Calculated properties

According to optB86b-vdW, Hf3V2CN4 (space group P3m1) has a total magnetic moment per atom of 0.1 μB per atom.

At the r2SCAN level, MnCo2Bi (space group Immm) shows a total magnetic moment per atom of 1.5 μB per atom.

At the AM05 level, tetragonal MnN (+1.5% uniaxial strain along [110]) shows a total magnetic moment per atom of 0.0 μB per atom.

At the HSE06 level, HfMnAuRh (space group F-43m) (on the lattice of HfMnRuRh) shows a total magnetic moment per atom of 1.2 μB per atom.

According to r2SCAN, CoIrF6 (space group R-3) (at 3 GPa) has a total magnetic moment per atom of 0.5 μB per atom.

At the r2SCAN level, ZrVSi2O7 (space group C2) shows a total magnetic moment per atom of 0.3 μB per atom.

At the BLYP level, KTiF2Cl2 (space group P4/mmm) shows a total magnetic moment per atom of 0.2 μB per atom.

According to PBEsol+SOC, SrNi (space group P63/mmc) (on the lattice of BaNi) has a total magnetic moment per atom of 0.0 μB per atom.